First-principles data

Task: estimate the DD-r2SCAN result for a Si–Zr defect pair (Si(Y)–Zr(Y)) in cubic Y2O3 (space group No. 206) (charge-state-specific ground-state geometry) (remark: the pair may not be bound; its two charges lie on unlike sites or axes; not checked against measurements).
Answer: transition level ε(+2/0) measured from the VBM 5.17 eV, pressure coefficient of ε(+2/0) − EV 30 meV/GPa and d(EC − ET)/dp, +2/0 level -1 meV/GPa

Q: What does HSE06 ΔSCF on r2SCAN geometries give for an Al–Ga defect pair (Al(Mg)–Ga(Mg)) in periclase (MgO) (charge 0, atom: Al with 6 O at 1.93 to 2.00 Å, part of the defect) (remark: such values missed their lab check, which had only other elements)?
A: The Al 2p core-level binding energy shift relative to substitutional Al on the Mg site in charge state +1 is -0.47 eV.

Task: estimate the r2SCAN-D4/SMD//B3LYP-D4 result for the aqueous Sn(OH)3-OSn(OH)3 + F⁻ reaction (Sn–O cleavage, SnO2 cluster model) (microsolvated by 4 extra waters, 1 mol/L etchant, metal binds the entering ligand first) (remark: this method missed its lab check; includes the metal's uptake of water; the metal may hold too few waters; forms with a further bridge, which can be much lower, were left out).
Answer: relative Gibbs energy of the pre-reactive complex (25 °C, separated reactants as zero) -114.6 kJ mol⁻¹, ΔG‡(TS1) vs. separated reactants (Sn–F formation, 25 °C) -83.8 kJ mol⁻¹, relative free energy of the pre-cleavage intermediate carrying a new non-aqua ligand on the metal (25 °C, sum of isolated reactants set to zero) -149.4 kJ mol⁻¹, ΔG of TS2 vs. separated reactants (Sn–O cleavage, 25 °C) -93.3 kJ mol⁻¹ and Gibbs energy ΔG of the post-reactive complex relative to the reactants at infinite separation (25 °C) -126.3 kJ mol⁻¹

Task: estimate the DD-PBE0 on HSE06 geometries result for a Sc–Si defect pair (Sc(Hf)–Si(Hf)) in ferroelectric orthorhombic HfO2 (charge -2, spin 1/2, about C1 symmetry, nucleus: Sc with 7 O at 2.13 to 2.35 Å, part of the defect, 3.25 Å from the atom with the most spin) (remark: transition-metal guests' couplings missed their lab check; the electron may be partly the host's own).
Answer: isotropic ⁴⁵Sc hyperfine coupling constant A_iso 6.29 MHz and axial ⁴⁵Sc HFC parameter b (A∥ = A_iso + 2b) 1.27 MHz

Task: estimate the r2SCAN+rVV10 result for the reaction Ge-Se + NH3 → Ge-NH2 + H-Se of one molecule with one Ge-Se bond in amorphous GeSe (at one 2.43 Å bond picked for a low transition state, with the attacked Ge bonded to 2 Se and 2 Ge, and the leaving Se to 2 Ge at an angle of 94° to the bond, with the molecule beside it, before it reacts) (remark: a learned potential made the glass).
Answer: Bader charge on Ge at the site of attack 0.51 e, QTAIM charge of the leaving Se atom -0.54 e, QTAIM charge of the molecule's N atom -1.24 e and Bader charge on the transferred H atom 0.42 e

Task: estimate the LDA on r2SCAN+rVV10 geometries result for (0001)-oriented wurtzite Al0.86B0.14N between shorted (111)-oriented rhodium electrodes (8 cation layers, ordered zigzag chains of the minority cation, mismatch taken up by straining the fcc Rh, abrupt interfaces, no domain walls) (remark: the same calculation in HSE06 missed its lab check).
Answer: conduction-band offset from the electrode Fermi level (P away from the interface) 3.29 eV, electron injection barrier at the electrode to which the polarization points 2.47 eV, hole barrier height for polarization directed away from the interface 1.18 eV and hole injection barrier at the electrode to which the polarization points 2.00 eV

Q: What does transition-state theory on HSE06-D3(BJ)//r2SCAN+rVV10 with a ωB97M-V cluster correction give for the reaction O-BEt2* + NH3 → O-BEt(NH2)* + C2H6 (co-reactant's ligand exchange; following O-H* + BEt3 → O-BEt2* + C2H6; the grafted B is bonded to one O of the surface) on α-cristobalite SiO2(101) with 4.9 single silanols per nm² (1.63 nm² cell) (remark: r2SCAN+rVV10 missed its lab check on barriers)?
A: The log10 of the rate constant (s⁻¹) for reaction from the adsorbed state at 300 °C is -1.6 and the log10 of the rate constant (s⁻¹) for reaction from the adsorbed state at 400 °C is 0.4.

Task: estimate the B2GP-PLYP-D3(BJ)//ωB97X-D3(BJ) result for the gas-phase dissociation Pd(OH)(dmap) → Pd(dmap) + OH (dmap: 1-dimethylamino-2-propoxo) (remark: not checked against measurements).
Answer: bond cleavage energy at 0 K 2.96 eV